Simulation summary

Calculations on Ga substituting for Zn (site 2 of 2) in MnZn3Te4 in P-42m (1 in 12) with mBEEF (remark: doubtful: the moment doesn't fit the electron count, so bands are partly filled on this k-mesh) yield a net magnetic moment of the simulation cell (spin only) of 0.780 Bohr magnetons and a maximum spin magnetic moment on a single atom of 4.341 Bohr magnetons.
Calculations on a neutral Ta-on-Mo antisite defect (Ta_Mo) (next to 8 Mo) in Ta-Mo compound TaMo₃ in P4/mmm (Ta-rich case, periodic cell with 32 atoms) with DFT (r2SCAN) yield a defect formation enthalpy ΔHf of -0.55 eV.
Calculations on NiCu3Al2 in P3m1 with hybrid DFT (HSE06) yield a density of electronic states g(E) within roughly 0.4 eV on either side of the Fermi level of 0.329 states/eV per atom.
Calculations on Zr₂TiVN₄ (zirconium titanium vanadium nitride) in R3m with r2SCAN+rVV10 yield a density of electronic states g(E) within roughly 0.4 eV on either side of the Fermi level of 0.501 states/eV per atom.
Calculations on the (101̄0) surface plane of KGdTe₂ (potassium gadolinium telluride) in R3̄m (t_film = 7.7 Å) with HSE12 yield a calculated band-gap energy of 1.03 eV.
Calculations on a (101̄1)-oriented ZrGe₂O₆ surface in P3̄1m (t_film = 12.4 Å) with MS0 yield an ionisation energy of 7.36 eV.
With r2SCAN+rVV10, we obtain for neutral O in an interstitial position (Oᵢ) in Co-Pd-Ni compound CoPdNi₂ in I4̄m2 (32-atom supercell) a density of electronic states g(E) within roughly 0.4 eV on either side of the Fermi level of 1.015 states/eV per atom, a spin polarisation near the Fermi level of -72.97 % and a maximum spin magnetic moment on a single atom of 2.103 Bohr magnetons.
With DFT (r2SCAN), we obtain for Hf3Zr2C2N3 in I4mm a volume per atom of 12.1 A^3/atom.